Calculated properties

Compound & Symmetry & System & Theory & Remark & Theoretical band gap Eg [eV] & experiment \\
\hline
Ba2CoSi2O7 & No. 113 & in the ferromagnetic phase & r²SCAN0 & - & 5.50 & - \\
marcasite-type RuAs2 & No. 58 & under uniaxial strain of +1.5% in the [010] direction & HSE06@PBE & doubtful: the k-points may have missed a band edge, or a crossing of bands & 1.05 & unstrained RuAs2 (Pnnm): optical gap = 0.8 eV (powder, 295 K, approximate, diffuse reflectance) \\
GeHfO4 & No. 113 & - & PBEsol & - & 2.51 & - \\
CeAsS & No. 129 & - & PBE+D3 & - & 0.00 & - \\